Ir6TiMg5 (Immm) by r2SCAN -> 3d-projected local density of states at the Fermi level per eV per titanium atom 0.30, 5d-projected local density of states at the Fermi level per eV per iridium atom 0.34
AuV6Ge (Pm-3) by r2SCAN -> volume dependence of the magnetic moment, ∂ln m/∂ln V 3.69, B 147 GPa
CoLa4Ge (C2/c) by r2SCAN -> first-neighbor distance r(La–Co) 2.62 angstrom, first-neighbor distance r(La–Ge) 3.13 angstrom
GaAu2Pd3 (Cmmm) by r2SCAN -> Fermi-level density of states 0.25 per eV per atom
CaMn8S16 (P-3m1) by r2SCAN+rVV10 -> ħω_p 1.78 eV, rms band velocity at the Fermi level 3.08 ×10⁵ m/s, product of resistivity and mean free path 51.8 ×10⁻¹⁶ Ω m², lowest free-carrier plasma energy 0.85 eV, maximum plasma frequency 2.09 eV, ρλ product along the best axis 38.1 ×10⁻¹⁶ Ω m²
Ga5Ni2Ti (I4/mmm) by r2SCAN -> formation enthalpy -0.39 eV atom⁻¹
AlGa5Rh6 (Immm) by r2SCAN -> ħω_p 4.99 eV, rms band velocity at the Fermi level 6.68 ×10⁵ m/s, product of resistivity and mean free path 15.5 ×10⁻¹⁶ Ω m², lowest free-carrier plasma energy 4.89 eV, maximum plasma frequency 5.10 eV, ρλ product along the best axis 14.8 ×10⁻¹⁶ Ω m²
Sn2Zn3Ir2 (P6_3/mmc) by r2SCAN -> main component Vzz of the EFG tensor at Sn -2.79 ×10²¹ V/m², asymmetry parameter of the electric field gradient at Sn 0.00
V2RhBaO8 (P-3) by r2SCAN -> average spin moment per Rh atom including induced moments 1 μ_B
V13SrO18 (P1) by r2SCAN+U shifted to the HSE06 gap -> calculated energy difference ΔE (absorption onset minus band gap) 0.15 eV, photon energy at which the direct absorption coefficient reaches 10 μm⁻¹ 1.81 eV, direct-transition absorption coefficient α(589 nm) 44 per μm, ideal solar cell efficiency η (thickness L = 0.5 μm, direct absorption) 26.7 %
Al6Cu6Y (Immm) by r2SCAN -> ε2^inter(3 eV) 18, ε2^inter(5 eV) 7.4
Rb3UNp2Se6 (C2/m) by r2SCAN+rVV10 -> hole effective mass along [100] 1.0 m₀, m*h,b 2.1 m₀, effective mass of holes along c* 29 m₀